DFT results

La$_4$As$_2$O$_3$S$_6$(100) surface [Iba2], outermost layer AsS, subsurface S, S and La, from the bulk band edges / DFT-HSE06 / E$_{vac}$ − E$_{CBM}$ 4.27 eV
HfO2 [Pca21], Ta on Hf's site next to Zr on Hf's site / DFT-HSE06 (remark: some electrons of Ta_Hf–Zr_Hf(-5) may be the host's own; Ta_Hf–Zr_Hf(-5) may not be converged; shallow levels aren't counted) / min. stable charge state -5 e
ordered crystalline InGaZnO$_4$, diffusion of interstitial silver, 2+ charge state, unpaired electrons: 1 / RPA+ on r2SCAN's orbitals (remark: In r2SCAN a form with the displaced host atom further from the guest, or the host further rearranged, lies up to 0.2 eV below the lowest compact form; r2SCAN's gap at that k-point is only 0.42 eV in one structure, and the RPA is unsure at small gaps; this method missed its lab check) / [0 1 0] migration barrier 0.66 eV
Y$_6$MoO$_{12}$(11$\bar{2}$0) surface [R$\bar{3}$], outermost layer Y, subsurface O, from the bulk band edges / DFT-r2SCAN / ionization energy 4.26 eV
SrSnF$_6$(100) surface [Fm$\bar{3}$m], outermost layer F, subsurface SrSnF$_4$ / DFT-r2SCAN / vertical relaxation of surface fluorine (negative towards the centre of the slab) -0.01 Å
PdAuIn$_2$(10$\bar{1}$0) surface [P$\bar{3}$m1], outermost layer In, subsurface PdAu / DFT-r2SCAN / work function Φ 4.00 eV
rutile GeO$_2$ [P4$_2$/mnm], diffusion of interstitial oxygen, path: the easiest / r2SCAN on a learned potential's paths / diffusion energy barrier 0.32 eV
WSe2, H migration by the interstitial mechanism, bulk 2H, charge +1 / RPA+ on r2SCAN's orbitals (remark: this method missed its lab check) / energy barrier for diffusion within the (0 0 1) plane 1.02 eV
Ni2Si0.75Ge0.25O4 [Fd-3m], random alloy / r2SCAN+U / heat of formation -1.93 eV atom⁻¹
In$_2$S$_3$(0001) surface [R$\bar{3}$c], outermost layer In, subsurface 3 S / DFT-r2SCAN / vertical relaxation of surface indium (negative towards the centre of the slab) -1.58 Å
WC-type MoN, dilute Pt solute / DFT-r2SCAN (remark: it replaces Mo) / solution energy at the solubility limit 3.43 eV / ΔV on adding the solute 4.1 Å³ per solute atom
ordered Ga$_{0.5}$Al$_{0.5}$Sb [R3m], aluminum antisite on the gallium site, in the growth that favours it most / r2SCAN+rVV10 with HSE06 band edges / formation energy in the 0 charge state with the Fermi level at the valence band maximum 0.03 eV
Ca$_6$SnO$_8$ [Fm$\bar{3}$m], oxygen self-interstitial / r2SCAN with HSE06 band edges / E(−2/−1) - E$_{VBM}$ 4.04 eV / E$_{CBM}$ - E(−2/−1) 0.86 eV
Hf$_{0.733}$Mg$_{0.267}$Rh [Pm$\bar{3}$m], random alloy / DFT-r2SCAN (remark: The cell didn't keep the structure that is given, since it was strained by 5%, so its values are those of a distorted form) / heat of formation -0.89 eV atom⁻¹
chalcopyrite MgSnSb$_2$, antimony vacancy / r2SCAN+rVV10 with HSE06 band edges / E(0/+1) - E$_{VBM}$ 0.13 eV / donor ionization energy (0/+1) 0.90 eV / acceptor ionization energy (−1/0) 0.35 eV / E$_{CBM}$ - E(−1/0) 0.67 eV
chalcopyrite BeGeP$_2$, substitutional oxygen on the phosphorus site, in the growth that favours it most / r2SCAN with HSE06 band edges / formation energy in the +1 charge state with the Fermi level at the valence band maximum 3.21 eV / formation energy in the 0 charge state with the Fermi level at the valence band maximum 3.53 eV / formation energy in the -1 charge state with the Fermi level at the valence band maximum 4.58 eV
Ba$_3$Lu$_4$O$_9$ [R32], substitutional zirconium on the lutetium site, site 6c at 0 0 0.28, in the growth that favours it most / r2SCAN with HSE06 band edges (remark: The perfect crystal gains by a distortion that a defect or a carrier set off in another calculation, so it is probably unstable at 0 K, and these numbers are for the undistorted form) / formation energy in the +1 charge state with the Fermi level at the valence band maximum -3.51 eV / formation energy in the 0 charge state with the Fermi level at the valence band maximum 0.69 eV
chalcopyrite GaAs$_{0.5}$P$_{0.5}$ [I$\bar{4}$2d], substitutional holmium on the gallium site, in the growth that favours it most / r2SCAN with HSE06 band edges / formation energy in the 0 charge state with the Fermi level at the valence band maximum 2.27 eV / formation energy in the -1 charge state with the Fermi level at the valence band maximum 4.71 eV / formation energy in the -2 charge state with the Fermi level at the valence band maximum 6.82 eV
K2(OH)Br [P21/m], interstitial H, in the growth that favours it most / r2SCAN with HSE06 band edges / defect formation energy with E$_F$ halfway between the VBM and CBM 0.81 eV
Y6Ag5Au [Cmmm], (010) surface, ending in Ag over Y2Ag / DFT-r2SCAN / E$_{surf}$ 1.09 J m-2
pseudocubic Si$_3$P$_4$(110) surface [P$\bar{4}$3m], outermost layer P, subsurface 2 Si / DFT-r2SCAN / work function Φ 4.74 eV
Gd3Y13O24 [C2], (110) surface, ending in O over YO, from the bulk band edges / DFT-HSE06 / E$_{vac}$ − E$_{CBM}$ 0.37 eV
ordered Mg$_{0.75}$Cd$_{0.25}$Te(100) surface [P$\bar{4}$3m], outermost layer half a plane of Mg, subsurface 2 Te, from the bulk band edges / r2SCAN+rVV10 / E$_{vac}$ − E$_{CBM}$ 4.57 eV
Tl6TeO6 [R-3], (01-12) surface, ending in TlO over Tl / DFT-r2SCAN / vertical relaxation of surface oxygen (negative towards the centre of the slab) -0.12 Å / vertical relaxation of surface thallium (negative towards the centre of the slab) 0.75 Å
Ba$_4$AgAuO$_6$ [Cmcm], oxygen self-interstitial / DFT-HSE06 (remark: further charges may be stable) / acceptor ionization energy (−1/0) 1.46 eV / E$_{CBM}$ - E(−1/0) 1.60 eV / E(−2/−1) - E$_{VBM}$ 2.26 eV / E$_{CBM}$ - E(−2/−1) 0.80 eV
MgO, hydrogen at an interstitial site, in the growth that favours it most / r2SCAN with HSE06 band edges / defect formation energy with E$_F$ halfway between the VBM and CBM 2.66 eV
ZnZrNb$_2$O$_8$ [P2], niobium antisite on the zirconium site / r2SCAN with HSE06 band edges / no-phonon line energy for hole trapping by the defect in charge state 0 3.79 eV / lattice reorganization energy λ (h⁺ capture, initial q = 0) 0.61 eV / average phonon energy for hole capture in charge state 0 87 meV / lower-bound Huang-Rhys factor for capture of a hole by the defect with charge 0 7.0 / classical barrier for nonradiative hole capture in charge state 0 4.16 eV / peak emission energy E$_{em}$ for hole capture at charge 0 (if radiative) 3.18 eV
Y$_3$ScO$_6$ [Cmc2$_1$], substitutional magnesium on the scandium site / DD-RSH-CAM (remark: further charges may be stable) / E(−1/+1) - E$_{VBM}$ 1.73 eV / E$_{CBM}$ - E(−1/+1) 5.05 eV
ordered Mg$_{0.5}$Zn$_{0.5}$Te [P$\bar{4}$m2], substitutional nitrogen on the tellurium site / r2SCAN+rVV10 with HSE06 band edges (remark: further charges may be stable) / acceptor ionization energy (−1/0) 0.25 eV / E$_{CBM}$ - E(−1/0) 2.30 eV
Y5Si0.75Ga2.25 [P63/mcm], random alloy / DFT-r2SCAN / mixing energy per atom (ΔE$_{mix}$) -11.5 meV per atom / ΔH$_{mix}$/[x(1 − x)] -0.164 eV per shared site / total spin moment per atom 0.02 μB per atom / mass per unit volume 4.98 g cm⁻³ / relative volume deviation from Vegard's law -0.5 %
alpha-Al$_2$O$_3$, germanium-oxygen pair (Ge$_\text{Al}$–O$_\text{i}$) / DFT-HSE06 (remark: the host may rearrange around O_i(+2)) / complex binding energy (p-type limit, E$_F$ = E$_v$, positive = bound) -0.46 eV
CuCrSe$_2$(10$\bar{1}$4) surface [R3m], outermost layer half a plane of Cu, subsurface Se, from the bulk band edges / DFT-r2SCAN / ionization energy 5.20 eV